Simulation summary

Task: estimate the DFT-r2SCAN result for S₄Sc₆Zn (Cmcm).
Answer: elastic constant C11 161 GPa, elastic constant C12 73.9 GPa, elastic constant C13 47.6 GPa, elastic constant C22 143 GPa, elastic constant C23 62.3 GPa and elastic constant C33 171 GPa

Q: What does DFT-r2SCAN give for KYP2O7 (Cmcm) (remark: elastically unstable)?
A: The elastic constant C44 is 24.1 GPa, the elastic constant C55 is -5.1 GPa and the elastic constant C66 is 26.9 GPa.

Task: estimate the r²SCAN+rVV10 result for Ca2HgAs2 (Cmc21).
Answer: elastic constant C11 125 GPa, elastic constant C12 40.5 GPa, elastic constant C13 27.5 GPa, elastic constant C22 85.9 GPa, elastic constant C23 36.7 GPa and elastic constant C33 48.5 GPa

Task: estimate the DFT-r2SCAN result for B₆CaCr₂ (Immm).
Answer: elastic constant C11 397 GPa, elastic constant C12 64.6 GPa, elastic constant C13 61.2 GPa, elastic constant C22 315 GPa, elastic constant C23 142 GPa and elastic constant C33 443 GPa